{"formula": "TaCrGaC", "sg": "P-3m1", "xc": "PET-OMat-S (machine-learned potential)", "enthalpy of formation [eV atom⁻¹]": -0.33}
{"formula": "Sc2SnN", "sg": "R-3m", "case": "(11-20) surface plane, thickness t = 6.5 Å", "xc": "GGA-PBEsol", "electron work function [eV]": 3.19}
{"formula": "FePt2Ni", "case": "(100)-oriented slab, thickness ≈ 9 Å, Ru substituted for the outermost Fe", "xc": "rev-vdW-DF2", "magnetization M [μB per atom]": 0.81}
{"formula": "Mg2Si", "sg": "P-62m", "case": "substitutional As impurity at the Si site (As(Si)) (site 2 of 2), sublattice concentration 1/18", "xc": "optB88-vdW", "remark": "doubtful: it includes the strain energy of another functional's geometry", "ΔE_sub [eV]": -1.34}
{"formula": "MgPt6Sn", "sg": "P4/mmm", "case": "neutral Pt-on-Sn antisite, 32-atom cell", "xc": "GGA-PBEsol", "near-Fermi-level density of states (DOS, window half-width ≈ 0.4 eV) [states/eV per atom]": 0.799}
{"formula": "laurionite-type BaHOCl", "case": "(010) surface plane, thickness t = 4.8 Å", "xc": "r²SCAN", "ionisation energy [eV]": 6.28}
{"formula": "Fr2MnCl4", "sg": "I4/mmm", "case": "substitutional Br impurity at the Cl site (Br(Cl)) (next to 1 Mn), sublattice concentration 1/16", "xc": "B1WC", "calculated widest band gap in the vicinity of the Fermi level [eV]": 4.727, "calculated electronic gap between occupied and empty levels [eV]": 4.727, "total spin moment per cell [Bohr magnetons]": 0.000, "largest on-site spin moment [Bohr magnetons]": 4.503}
{"formula": "MgRuO4", "sg": "I4_1/a", "xc": "MACE-MPA-0 (machine-learned potential)", "volume [Å3/atom]": 11.0}
{"formula": "GaBP2", "sg": "P-4m2", "case": "Si substituting for P, 1 in 16", "xc": "LDA", "remark": "doubtful", "total spin moment per cell [Bohr magnetons]": 0.158, "largest on-site spin moment [Bohr magnetons]": 0.016}
{"formula": "PdSnSe2", "sg": "R-3m", "case": "(11-20) surface plane, thickness t = 7.9 Å", "xc": "SCAN+rVV10", "electron work function [eV]": 4.63}
{"formula": "Pt3AgCu8", "sg": "Pmmm", "case": "substitutional Zn impurity at the Pt site (Zn(Pt)) (next to 12 Cu), sublattice concentration 1/12", "xc": "GGA-PBEsol", "near-Fermi-level density of states (DOS, window half-width ≈ 0.4 eV) [states/eV per atom]": 0.390}
{"formula": "La6Pd12PtZn4", "sg": "Amm2", "case": "pair in the close arrangement", "xc": "r²SCAN", "near-Fermi-level density of states (DOS, window half-width ≈ 0.4 eV) [states/eV per atom]": 0.382, "defect–defect interaction energy (negative if attractive) [eV]": 0.606}